Calculated properties

[RPBE ΔSCF on r2SCAN+rVV10 geometries] gaseous 2,4-dimethyl-1,3-pentadiene (Hdmpd), C atom (bonded to 2 H and C), isolated molecule: C 1s CEBE (vs. vacuum, calibrated to one measured line) = 289.34 eV, XPS chemical shift of C 1s vs. C bonded to 4 H in CH4(g) = -1.50 eV
[r2SCAN ΔSCF on r2SCAN+rVV10 geometries] clean α-Al2O3(0001), C atom (bonded to 3 H and C; one of 2 alike) of intact adsorbed GaEt3, coverage 0.73 per nm² (remark: its lab check passed, but had no case like this; at best metastable, as a reacted form is lower): C 1s core-level binding energy (CLBE, from the surface's pre-adsorption vacuum level, aligned to one measured peak) = 289.74 eV
[r2SCAN ΔSCF on r2SCAN+rVV10 geometries] amorphous SiO2 with 4.1 OH groups/nm², C atom (in C8H18MoN2; bonded to 3 H and C; one of 6 alike) of the adsorbed product of the step O-H* + O-Mo(NtBu)2(NMe2)* → (O)2Mo(NtBu)2* + HNMe2 (earlier: Mo(NtBu)2(NMe2)2 binds at O-H and loses NMe2 as HNMe2), coverage 0.69 per nm² (remark: its lab check passed, but had no case like this; one small patch, and a learned potential made the glass; the surface is metastable, as it has a lower form; the product may have lower forms): C 1s core-level binding energy (CLBE, from the surface's pre-adsorption vacuum level, aligned to one measured peak) = 289.99 eV
[r2SCAN ΔSCF on r2SCAN+rVV10 geometries] bare Ru(0001), C atom (bonded to 3 H and O; one of 4 alike) of intact adsorbed Hf(OMe)4, coverage 0.99 per nm² (remark: its lab check passed, but had no case like this; the hole is probably overscreened in this small cell; a charge-transfer final state, so the main line may lie higher): C 1s binding energy (referenced to the Fermi level, calibrated to one measured line) = 286.65 eV
[RPBE ΔSCF on r2SCAN+rVV10 geometries] clean (001) face of TiSi2 in the C54 structure, C atom (bonded to 3 H and C) of intact adsorbed GaEt3, coverage 0.64 per nm² (remark: its lab check passed, but had no case like this; the thin slab distorts; the surface is metastable, as it has a lower form; at best metastable, as a reacted form is lower): C 1s binding energy (referenced to the Fermi level, calibrated to one measured line) = 285.04 eV
[PBEsol ΔSCF on r2SCAN+rVV10 geometries] bare monoclinic HfO2(-111), C atom (in C2H5S; bonded to 3 H and C) of reacted EtSH (split into C2H5S (on Hf) and H (on O)), coverage 0.76 per nm² (remark: its lab check passed, but had no case like this; other products may be lower): C 1s core-level binding energy (CLBE, from the surface's pre-adsorption vacuum level, aligned to one measured peak) = 289.85 eV
[PBEsol ΔSCF on r2SCAN+rVV10 geometries] amorphous Si3N4 with 4.3 NH2 and 4.3 NH per nm², C atom (in C4F5; bonded to 2 C and F; C-C 1.33 to 1.43 Å, C-F 1.37 Å) of reacted hexafluorobutadiene (split into C4F5 (on N) and F (on Si)), coverage 0.86 per nm² (remark: its lab check passed, but had no case like this; one small patch, and a learned potential made the glass; the surface is metastable, as it has a lower form; other products may be lower; less sure, as electrons probably drifted into a level that the hole pulls down): C 1s core-level binding energy (CLBE, from the surface's pre-adsorption vacuum level, aligned to one measured peak) = 291.40 eV
[PBEsol ΔSCF on r2SCAN+rVV10 geometries] Mo(110) with one threefold-site O atom per two top-layer Mo atoms (2×1 periodicity), C atom (bonded to H and 2 C) of intact adsorbed hexafluoroacetylacetone (enol), coverage 0.89 per nm² (remark: its lab check passed, but had no case like this; at best metastable, as a reacted form is lower): C 1s binding energy (referenced to the Fermi level, calibrated to one measured line) = 284.30 eV
[HSE06 ΔSCF on r2SCAN+rVV10 geometries] amorphous InGaZnO4 with 6.9 OH per nm², C atom (bonded to 3 H and Al; C-Al 1.97 Å) of intact adsorbed AlMe3, coverage 0.86 per nm² (remark: its lab check passed, but had no case like this; one small patch, and a learned potential made the glass; the surface is metastable, as it has a lower form; at best metastable, as a reacted form is lower): C 1s core-level binding energy (CLBE, from the surface's pre-adsorption vacuum level, aligned to one measured peak) = 287.74 eV
[RPBE ΔSCF on r2SCAN+rVV10 geometries] clean (100)-oriented TiN surface, C atom (in C4F5; bonded to 2 C and F) of reacted hexafluorobutadiene (split into C4F5 (on Ti) and F (on Ti)), coverage 0.86 per nm² (remark: its lab check passed, but had no case like this; other products may be lower): C 1s binding energy (referenced to the Fermi level, calibrated to one measured line) = 287.15 eV
[HSE06 ΔSCF on r2SCAN+rVV10 geometries] Si0.5Ge0.5(100)-(2×1), with one H on each dimer atom, C atom (in C9H24HfN3; bonded to 3 H and C; one of 3 alike) of the adsorbed product of the step Si-H* + Hf(NEtMe)4 → Si-Hf(NEtMe)3* + HNEtMe, coverage 0.82 per nm² (remark: its lab check passed, but had no case like this; one random arrangement of the alloy; the product may have lower forms): C 1s core-level binding energy (CLBE, from the surface's pre-adsorption vacuum level, aligned to one measured peak) = 289.86 eV
[r2SCAN ΔSCF on r2SCAN+rVV10 geometries] bare Rh(111) slab, C atom (in C4H4S; bonded to H and C, and to 2 Rh of the surface) of reacted thiophene (rearranged), coverage 1.01 per nm² (remark: its lab check passed, but had no case like this; other products may be lower): C 1s binding energy (referenced to the Fermi level, calibrated to one measured line) = 283.49 eV
[PBEsol ΔSCF on r2SCAN+rVV10 geometries] adsorbate-free Si(100) with buckled Si-Si dimers in a p(2×2) arrangement, C atom (bonded to 3 H and Si; one of 3 alike) of intact adsorbed SiMe3F, coverage 0.85 per nm² (remark: its lab check passed, but had no case like this; at best metastable, as a reacted form is lower): C 1s core-level binding energy (CLBE, from the surface's pre-adsorption vacuum level, aligned to one measured peak) = 289.89 eV
[PBEsol ΔSCF on r2SCAN+rVV10 geometries] bare Ir(111) slab, C atom (bonded to H, 2 C and Ru, and to Ir of the surface) of intact adsorbed Ru(EtCp)2, coverage 0.98 per nm² (remark: its lab check passed, but had no case like this; partly dissociated, with a bond stretched by over 18%; at best metastable, as a reacted form is lower): C 1s binding energy (referenced to the Fermi level, calibrated to one measured line) = 285.15 eV
[r2SCAN ΔSCF on r2SCAN+rVV10 geometries] AlN(10-10) with one OH on each surface Al atom and one H on each surface N atom, C atom (in C6H18HfN3; bonded to 3 H and N; one of 6 alike) of the adsorbed product of the step O-H* + Hf(NMe2)4 → O-Hf(NMe2)3* + HNMe2, coverage 1.08 per nm² (remark: its lab check passed, but had no case like this; the surface is metastable, as it has a lower form; the product may have lower forms): C 1s core-level binding energy (CLBE, from the surface's pre-adsorption vacuum level, aligned to one measured peak) = 289.82 eV
[PBEsol ΔSCF on r2SCAN+rVV10 geometries] gaseous ethylbenzene (PhEt), C atom (bonded to H and 2 C; the highest in binding energy of 3 such; one of 2 alike), isolated molecule: C 1s CEBE (vs. vacuum, calibrated to one measured line) = 290.19 eV, XPS chemical shift of C 1s vs. C bonded to 4 H in CH4(g) = -0.65 eV
[PBEsol ΔSCF on r2SCAN+rVV10 geometries] clean (110)-oriented RuAl surface, C atom (bonded to 2 H, C and S) of intact adsorbed EtSH, coverage 1.00 per nm² (remark: its lab check passed, but had no case like this; at best metastable, as a reacted form is lower): C 1s binding energy (referenced to the Fermi level, calibrated to one measured line) = 285.09 eV
[r2SCAN ΔSCF on r2SCAN+rVV10 geometries] bare Cu(111) slab, C atom (bonded to 3 H and C; one of 3 alike) of intact adsorbed GaEt3, coverage 1.14 per nm² (remark: its lab check passed, but had no case like this): C 1s binding energy (referenced to the Fermi level, calibrated to one measured line) = 283.96 eV
[HSE06 ΔSCF on r2SCAN+rVV10 geometries] ZrO2(-111) (monoclinic, hydroxylated, bridging OH at 4.5 nm⁻²), C atom (in C7H12NOZr; bonded to H, 2 C and Zr; one of 5 alike) of the adsorbed product of the step O-Zr(C5H5)(NMe2)2* + H2O → O-Zr(C5H5)(NMe2)(OH)* + HNMe2 (earlier: ZrCp(NMe2)3 binds at O-H and loses NMe2 as HNMe2), coverage 0.75 per nm² (remark: its lab check passed, but had no case like this; the product may have lower forms): C 1s core-level binding energy (CLBE, from the surface's pre-adsorption vacuum level, aligned to one measured peak) = 289.57 eV
[r2SCAN ΔSCF on r2SCAN+rVV10 geometries] gaseous tris(acetylacetonato)indium (In(acac)3), C atom (bonded to O and 2 C; one of 6 alike), isolated molecule (remark: its lab check passed, but lacked some of these elements): C 1s CEBE (vs. vacuum, calibrated to one measured line) = 292.23 eV, XPS chemical shift of C 1s vs. C bonded to 4 H in CH4(g) = 1.39 eV, initial-state term of ΔEB(C 1s) relative to C attached to 4 H in CH4 gas = 2.84 eV, final-state relaxation contribution to the C 1s chemical shift from carbon bonded to 4 hydrogen atoms in the free CH4 molecule = -1.45 eV
[r2SCAN ΔSCF on r2SCAN+rVV10 geometries] bare CoSi2(111) slab whose topmost trilayer is Si–Co–Si, C atom (bonded to 3 H and N; one of 8 alike) of intact adsorbed Ti(NMe2)4, coverage 0.91 per nm² (remark: its lab check passed, but had no case like this): C 1s binding energy (referenced to the Fermi level, calibrated to one measured line) = 285.38 eV
[RPBE ΔSCF on r2SCAN+rVV10 geometries] bare W(110) slab, C atom (bonded to H and 2 C, and to W of the surface) of intact adsorbed Ru(EtCp)2, coverage 0.88 per nm² (remark: its lab check passed, but had no case like this; partly dissociated, with a bond stretched by over 18%): C 1s binding energy (referenced to the Fermi level, calibrated to one measured line) = 283.85 eV
[r2SCAN ΔSCF on r2SCAN+rVV10 geometries] gaseous triphenylbismuth (BiPh3), C atom (bonded to H and 2 C; the highest in binding energy of 3 such; one of 3 alike), isolated molecule (remark: its lab check passed, but lacked some of these elements): C 1s CEBE (vs. vacuum, calibrated to one measured line) = 289.91 eV, XPS chemical shift of C 1s vs. C bonded to 4 H in CH4(g) = -0.93 eV, initial-state term of ΔEB(C 1s) relative to C attached to 4 H in CH4 gas = 0.74 eV, final-state relaxation contribution to the C 1s chemical shift from carbon bonded to 4 hydrogen atoms in the free CH4 molecule = -1.67 eV